At the r2SCAN meta-GGA level, ZrHf3B4 (Pmm2, No. 25) shows a volumetric mass density of 10.64 g/cm3, an energy relative to competing phases of 44 meV/atom, a cohesive energy of the solid of 6.98 eV/atom and a total density of states (TDOS) at E_F of 0.48 per eV per atom.
At the r2SCAN meta-GGA level, BaTa3Nb5O14 (Pmc21) shows a volumetric mass density of 7.93 g/cm3, an energy relative to competing phases of -20 meV/atom and a cohesive energy of the solid of 7.09 eV/atom.
In experiments on ZrN (NaCl type, Fm-3m), the cohesive energy is 7.52 eV per atom. In experiments on ZrN (phase not stated), the density is 7.09 g/cm³ (cubic). At the r2SCAN meta-GGA level, ZrN (P6_3/mmc, No. 194) shows a volumetric mass density of 7.23 g/cm3, a cohesive energy of the solid of 7.18 eV/atom and a total density of states (TDOS) at E_F of 0.099 per eV per atom.
According to r2SCAN+rVV10, PtBi4Te3 (R3m, No. 160) has a volumetric mass density of 9.44 g/cm3, an energy relative to competing phases of 172 meV/atom, a cohesive energy of the solid of 3.08 eV/atom and a total density of states (TDOS) at E_F of 0.103 per eV per atom.
According to DFT (PBEsol), YLa2 (Cmcm, No. 63) has a volumetric mass density of 6.16 g/cm3, an energy relative to competing phases of -2 meV/atom and a total density of states (TDOS) at E_F of 1.34 per eV per atom.
According to r2SCAN+U, Cr4O5S (P321, No. 150) has a volumetric mass density of 4.95 g/cm3 and an energy relative to competing phases of 116 meV/atom.
At the r2SCAN+rVV10 level, Pb2Pt3Sb (Cmcm, No. 63) shows a volumetric mass density of 14.39 g/cm3, an energy relative to competing phases of -10 meV/atom, a cohesive energy of the solid of 4.87 eV/atom and a total density of states (TDOS) at E_F of 0.36 per eV per atom.
At the r2SCAN meta-GGA level, SrCaSn2O6 (R3) shows a volumetric mass density of 5.47 g/cm3, an energy relative to competing phases of 41 meV/atom and a cohesive energy of the solid of 5.19 eV/atom.
At the r2SCAN meta-GGA level, Y4Si3H4Br4F10 (P-1, No. 2) shows a volumetric mass density of 3.60 g/cm3, an energy relative to competing phases of 82 meV/atom and a cohesive energy of the solid of 4.80 eV/atom.
Experimentally, FeAgO2 (R-3m) has a density of 6.39 g/cm³ (delafossite, single crystal, Berman balance in toluene). At the r2SCAN+U level, delafossite FeAgO2 (R-3m, No. 166) shows a volumetric mass density of 6.51 g/cm3 and an energy relative to competing phases of -30 meV/atom.
According to r2SCAN meta-GGA, Fe4GaGeTe3 (P-3m1) has a volumetric mass density of 6.07 g/cm3, an energy relative to competing phases of 43 meV/atom, a cohesive energy of the solid of 3.72 eV/atom and a total density of states (TDOS) at E_F of 0.33 per eV per atom.
According to r2SCAN meta-GGA, WHo6N6F6 (R-3, No. 148) has a volumetric mass density of 8.32 g/cm3 and an energy relative to competing phases of 152 meV/atom.
According to r2SCAN meta-GGA, Ir2Fe (Immm, No. 71) has a volumetric mass density of 17.97 g/cm3, an energy relative to competing phases of 97 meV/atom, a cohesive energy of the solid of 6.35 eV/atom and a total density of states (TDOS) at E_F of 0.95 per eV per atom.
Measurements on NbS4 (amorphous) find a density of 3.38 g/cm³ (mechanochemically prepared powder, gas pycnometry). According to vdW-DF3-opt2, NbS4 (P-1) (no spin) has a volumetric mass density of 3.51 g/cm3.
At the r2SCAN+rVV10 level, Li5Te4F (I-4, No. 82) shows a volumetric mass density of 4.38 g/cm3, an energy relative to competing phases of 166 meV/atom, a cohesive energy of the solid of 3.08 eV/atom and a total density of states (TDOS) at E_F of 0.50 per eV per atom.
According to r2SCAN+rVV10, SnBeLi2Te4 (I-42m, No. 121) has a volumetric mass density of 4.69 g/cm3, an energy relative to competing phases of 35 meV/atom and a cohesive energy of the solid of 3.17 eV/atom.
According to r2SCAN+rVV10, Ag6GeO8Se (I4_1/amd, No. 141) has a volumetric mass density of 6.84 g/cm3, an energy relative to competing phases of -11 meV/atom and a cohesive energy of the solid of 3.71 eV/atom.
According to r2SCAN meta-GGA, Cd10AgLa (I4_1/amd, No. 141) has a volumetric mass density of 8.55 g/cm3, an energy relative to competing phases of 30 meV/atom, a cohesive energy of the solid of 1.64 eV/atom and a total density of states (TDOS) at E_F of 0.23 per eV per atom.
In the lab, NdBN2 (monoclinic) shows a density of 6.27 g/cm³ (calculated from X-ray cell). At the r2SCAN+rVV10 level, NdBN2 (P21) shows a volumetric mass density of 6.14 g/cm3 and an energy relative to competing phases of 57 meV/atom.
At the r2SCAN meta-GGA level, Al10NiMgTl2F36 (P-1, No. 2) shows a volumetric mass density of 3.92 g/cm3, an energy relative to competing phases of 11 meV/atom and a cohesive energy of the solid of 5.18 eV/atom.
At the r2SCAN+rVV10 level, CaSb2Te4 (R-3m, No. 166) shows a volumetric mass density of 5.72 g/cm3, an energy relative to competing phases of 39 meV/atom and a cohesive energy of the solid of 3.15 eV/atom.
According to r2SCAN+rVV10, SnIn2CdP4 (I-42m, No. 121) has a volumetric mass density of 4.79 g/cm3, an energy relative to competing phases of 0 meV/atom and a cohesive energy of the solid of 3.29 eV/atom.
At the r2SCAN meta-GGA level, Hf2TiIr3Zn3 (Cmcm) shows a volumetric mass density of 13.39 g/cm3, an energy relative to competing phases of 16 meV/atom, a cohesive energy of the solid of 5.57 eV/atom and a total density of states (TDOS) at E_F of 0.35 per eV per atom.
According to r2SCAN meta-GGA, In2GaAlSiTe4 (P1) has a volumetric mass density of 4.98 g/cm3, an energy relative to competing phases of 40 meV/atom and a cohesive energy of the solid of 3.16 eV/atom.